Computed values

Compound  Space group  Theory  Remark  Formation energy referenced to the I4/mmm phases of PtB and AuB [meV/atom]
PtAuB2  F222  LDA  doubtful: it includes the strain energy of another functional's geometry  69.95